Computed values

acid dissociation [Pb(C₃H₄N₂)(H₂O)₄]²⁺ ⇌ [Pb(C₃H₄N₂)(OH)(H₂O)₂]⁺ + H₂O + H⁺ in water, ligand, in any protonation state: pyrazole by DLPNO-CCSD(T)/CBS//B3LYP-D4 plus ωB97M-V/SMD solvation with no outer waters and a literature proton hydration energy (remark: the same calculation in ωB97M-V/SMD missed its lab check; the method's mean absolute error on like measurements is 4.4 log units) -> pKa at 25 °C 3.9
reaction [ZnF₃(H₂O)₂]⁻(aq) ⇌ [ZnF₃(OH)(H₂O)]²⁻(aq) + H⁺(aq) by ωB97M-V/SMD//B3LYP-D4 with 12 explicit outer waters (remark: this method missed its lab check; the method's mean absolute error on like measurements is 1.6 log units) -> pKa at 25 °C 10.5, standard Gibbs energy of reaction at 25 °C 59.8 kJ/mol
reaction [B(HO₂)(OH)₃]⁻(aq) ⇌ [B(O₂)(OH)₃]²⁻(aq) + H⁺(aq), ligand, in any protonation state: peroxide by DLPNO-CCSD(T)/CBS//B3LYP-D4 plus ωB97M-V/SMD solvation with no outer waters and a literature proton hydration energy (remark: the same calculation in ωB97M-V/SMD missed its lab check; the method's mean absolute error on like measurements is 4.4 log units) -> pKa at 25 °C 25.2
the aqueous equilibrium [VO(C2H5NO2)(OH)2(H2O)2]⁺ ⇌ [VO2(C2H4NO2)(H2O)] + 2 H2O + H⁺, ligand, in any protonation state: glycinate by ωB97M-V/SMD//B3LYP-D4 with 12 explicit outer waters plus a DLPNO-CCSD(T) correction found without them (remark: the same calculation in ωB97M-V/SMD missed its lab check; the method's mean absolute error on like measurements is 1.9 log units) -> pKa at 25 °C -3.8